Simulation summary

When RbNiO6I (P312, no. 149) is calculated with r²SCAN (remark: doubtful: two programs disagree under PBEsol), the R at 589 nm is 29.64 %, the optical extinction coefficient at a wavelength of 589 nm is 0.973 and the refractive index at a wavelength of 193 nm is 1.253.
We ran r²SCAN on ScAl2Ga6 (P6/mmm, no. 191) and found that its R at 589 nm is 82.65 %, its optical extinction coefficient at a wavelength of 589 nm is 6.483, its refractive index at a wavelength of 193 nm is 0.271 and its optical extinction coefficient at a wavelength of 193 nm is 2.337.
When HfTiRhAu3 (P4mm, no. 99) is calculated with PBEsol, the R at 589 nm is 49.66 %, the refractive index at a wavelength of 589 nm is 3.878, the optical extinction coefficient at a wavelength of 589 nm is 2.650 and the optical extinction coefficient at a wavelength of 193 nm is 2.291.
We ran r²SCAN on ordered Mg1.5Cd0.5Ag (P4/mmm, no. 123) and found that its R at 589 nm is 83.89 %, its refractive index at a wavelength of 589 nm is 1.440, its optical extinction coefficient at a wavelength of 589 nm is 5.459, its refractive index at a wavelength of 193 nm is 0.443 and its optical extinction coefficient at a wavelength of 193 nm is 1.438.
When MoSi2 (Pnma, no. 62) is calculated with MS0, the R at 589 nm is 44.43 %, the refractive index at a wavelength of 589 nm is 4.825, the optical extinction coefficient at a wavelength of 589 nm is 0.893, the refractive index at a wavelength of 193 nm is 2.631 and the optical extinction coefficient at a wavelength of 193 nm is 3.754. In the lab, MoSi2 (C11b, I4/mmm) shows a refractive index of 3.684 (single crystal, at 400 nm, in the basal plane, ellipsometry).
When ScAl2B6 (P6/mmm) is calculated with LAK, the R at 589 nm is 41.88 %, the refractive index at a wavelength of 589 nm is 2.694, the optical extinction coefficient at a wavelength of 589 nm is 2.212, the refractive index at a wavelength of 193 nm is 2.412 and the optical extinction coefficient at a wavelength of 193 nm is 2.554.
When Ag2HgPbS2Te2 (Aem2) is calculated with MS0, the R at 589 nm is 29.20 %, the optical extinction coefficient at a wavelength of 589 nm is 1.173, the refractive index at a wavelength of 193 nm is 1.649 and the optical extinction coefficient at a wavelength of 193 nm is 1.758.
When Y2Ni4InSi3 (P-4m2, no. 115) is calculated with PBEsol, the R at 589 nm is 47.52 %, the refractive index at a wavelength of 589 nm is 2.571, the optical extinction coefficient at a wavelength of 589 nm is 2.616, the refractive index at a wavelength of 193 nm is 1.686 and the optical extinction coefficient at a wavelength of 193 nm is 2.319.
When MnB4 (Pnnm, no. 58) is calculated with PBEsol, the R at 589 nm is 39.80 %, the refractive index at a wavelength of 589 nm is 4.154, the refractive index at a wavelength of 193 nm is 2.188 and the optical extinction coefficient at a wavelength of 193 nm is 1.819.
We ran PBEsol on YSc2Au3 (P4/mmm, no. 123) and found that its R at 589 nm is 45.86 %, its optical extinction coefficient at a wavelength of 589 nm is 2.113 and its optical extinction coefficient at a wavelength of 193 nm is 2.369.
When Nb3WCN2 (Imm2, no. 44) is calculated with r²SCAN, the R at 589 nm is 58.45 %, the refractive index at a wavelength of 589 nm is 3.765, the refractive index at a wavelength of 193 nm is 1.887 and the optical extinction coefficient at a wavelength of 193 nm is 2.080.
We ran HSE06 on ordered Ba0.25Sr0.75O2 (Pmm2, no. 25) and found that its R at 589 nm is 6.030 %, its refractive index at a wavelength of 589 nm is 1.651, its optical extinction coefficient at a wavelength of 589 nm is 0.000, its refractive index at a wavelength of 193 nm is 1.805 and its optical extinction coefficient at a wavelength of 193 nm is 0.164.
When Fe2Si (P-62m) is calculated with TM, the R at 589 nm is 57.90 %, the refractive index at a wavelength of 589 nm is 2.900, the optical extinction coefficient at a wavelength of 589 nm is 3.513, the refractive index at a wavelength of 193 nm is 2.014 and the optical extinction coefficient at a wavelength of 193 nm is 2.159.
When WO3 (P6/mmm, no. 191) is calculated with rVV10, the R at 589 nm is 32.41 %, the refractive index at a wavelength of 589 nm is 3.443, the optical extinction coefficient at a wavelength of 589 nm is 0.795, the refractive index at a wavelength of 193 nm is 1.649 and the optical extinction coefficient at a wavelength of 193 nm is 1.292. In experiments on WO3 (P21/c), the refractive index is 2.5 (single crystal, 298 K, mean of principal indices, modified Chaulnes method).
When LiIrSn2 (Cmcm, no. 63) is calculated with PBEsol, the R at 589 nm is 49.24 %, the refractive index at a wavelength of 589 nm is 2.507, the optical extinction coefficient at a wavelength of 589 nm is 2.731, the refractive index at a wavelength of 193 nm is 1.491 and the optical extinction coefficient at a wavelength of 193 nm is 2.199.
We ran PBEsol on NiSi (Pmmn, no. 59) (shear strain of +3.38% between the [001] and [010] directions) and found that its R at 589 nm is 52.51 %, its refractive index at a wavelength of 589 nm is 3.415, its optical extinction coefficient at a wavelength of 589 nm is 3.045, its refractive index at a wavelength of 193 nm is 1.748 and its optical extinction coefficient at a wavelength of 193 nm is 2.743. Experimentally, NiSi (Pnma) has a refractive index of 1.167 (at 213.8 nm, polycrystalline film).
When MgSiO3 post-perovskite (Cmcm) is calculated with r²SCAN, the R at 589 nm is 7.615 %, the refractive index at a wavelength of 589 nm is 1.762, the optical extinction coefficient at a wavelength of 589 nm is 0.000, the refractive index at a wavelength of 193 nm is 1.971 and the optical extinction coefficient at a wavelength of 193 nm is 0.053. As measured, MgSiO3 (enstatite) has a refractive index of 1.65 (approximate average index).
When Zr2AuAl3 (R-3m) is calculated with SOGGA11, the R at 589 nm is 52.47 %, the refractive index at a wavelength of 589 nm is 3.324, the optical extinction coefficient at a wavelength of 589 nm is 3.046, the refractive index at a wavelength of 193 nm is 1.179 and the optical extinction coefficient at a wavelength of 193 nm is 2.506.
When LaPtPO (P4/nmm, no. 129) is calculated with r²SCAN, the R at 589 nm is 20.64 %, the refractive index at a wavelength of 589 nm is 2.645, the optical extinction coefficient at a wavelength of 589 nm is 0.215, the refractive index at a wavelength of 193 nm is 2.089 and the optical extinction coefficient at a wavelength of 193 nm is 1.343.
We ran PBEsol on Ga4NP3 (P3m1, no. 156) (under uniaxial strain of -1% in the [1-100] direction) and found that its R at 589 nm is 30.80 %, its refractive index at a wavelength of 589 nm is 3.480, its optical extinction coefficient at a wavelength of 589 nm is 0.217, its refractive index at a wavelength of 193 nm is 1.549 and its optical extinction coefficient at a wavelength of 193 nm is 2.794.
When Co3Pt2PdNi2 (Pmmm, no. 47) is calculated with PBEsol, the R at 589 nm is 71.50 %, the refractive index at a wavelength of 589 nm is 2.585, the refractive index at a wavelength of 193 nm is 1.209 and the optical extinction coefficient at a wavelength of 193 nm is 1.704.
When AlBPSb (Pm, no. 6) (-3% biaxial strain in (001), no Poisson relaxation) is calculated with PBEsol, the R at 589 nm is 36.78 %, the refractive index at a wavelength of 589 nm is 3.922, the optical extinction coefficient at a wavelength of 589 nm is 0.767, the refractive index at a wavelength of 193 nm is 1.308 and the optical extinction coefficient at a wavelength of 193 nm is 2.820.
We ran r²SCAN on CoTi3Cu4 (P4mm, no. 99) (shear strain of +3.6% between the [110] and [001] directions) and found that its R at 589 nm is 61.36 %, its refractive index at a wavelength of 589 nm is 2.670, its optical extinction coefficient at a wavelength of 589 nm is 3.764, its refractive index at a wavelength of 193 nm is 1.029 and its optical extinction coefficient at a wavelength of 193 nm is 1.934.
When LuInSc2Tl4Se8 (C2/m) is calculated with EV93, the R at 589 nm is 32.38 %, the refractive index at a wavelength of 589 nm is 3.622, the optical extinction coefficient at a wavelength of 589 nm is 0.252, the refractive index at a wavelength of 193 nm is 1.128 and the optical extinction coefficient at a wavelength of 193 nm is 1.916.
We ran MS-PBEl on MoCl3 (Pm-3m, no. 221) and found that its R at 589 nm is 3.725 %, its refractive index at a wavelength of 589 nm is 0.713, its optical extinction coefficient at a wavelength of 589 nm is 0.167, its refractive index at a wavelength of 193 nm is 1.361 and its optical extinction coefficient at a wavelength of 193 nm is 1.295.
When GeH4 (Pmma, no. 51) is calculated with LDA, the R at 589 nm is 11.09 %, the optical extinction coefficient at a wavelength of 589 nm is 0.731, the refractive index at a wavelength of 193 nm is 1.395 and the optical extinction coefficient at a wavelength of 193 nm is 1.216.
When LiMnAsO (Pmma, no. 51) is calculated with PBEsol, the R at 589 nm is 42.23 %, the refractive index at a wavelength of 589 nm is 3.267, the optical extinction coefficient at a wavelength of 589 nm is 2.101, the refractive index at a wavelength of 193 nm is 1.452 and the optical extinction coefficient at a wavelength of 193 nm is 1.568.
We ran r²SCAN on KNiO6I (P312, no. 149) (under uniaxial strain of +2.4% in the [0001] direction) (remark: doubtful: two programs disagree under PBEsol) and found that its R at 589 nm is 30.38 %, its optical extinction coefficient at a wavelength of 589 nm is 0.998 and its refractive index at a wavelength of 193 nm is 1.222.
When TaP (I41md) is calculated with r²SCAN, the R at 589 nm is 47.41 %, the refractive index at a wavelength of 589 nm is 4.088, the refractive index at a wavelength of 193 nm is 2.592 and the optical extinction coefficient at a wavelength of 193 nm is 2.552.
When HfTiP (P-62m, no. 189) (under uniaxial strain of -1% in the [11-20] direction) is calculated with rMS-RPBEl, the R at 589 nm is 62.38 %, the refractive index at a wavelength of 589 nm is 3.005, the optical extinction coefficient at a wavelength of 589 nm is 3.989, the refractive index at a wavelength of 193 nm is 2.222 and the optical extinction coefficient at a wavelength of 193 nm is 2.277.
We ran HSE06+BSE on SrPbHf2O6 (Imm2, no. 44) ((100) biaxial strain, ε = +0.75%) and found that its R at 589 nm is 16.80 % and its refractive index at a wavelength of 589 nm is 2.389.
We ran LDA on tetragonal InTe (I4/mcm, no. 140) and found that its R at 589 nm is 54.34 %, its refractive index at a wavelength of 589 nm is 5.269, its optical extinction coefficient at a wavelength of 589 nm is 2.618, its refractive index at a wavelength of 193 nm is 0.853 and its optical extinction coefficient at a wavelength of 193 nm is 2.155.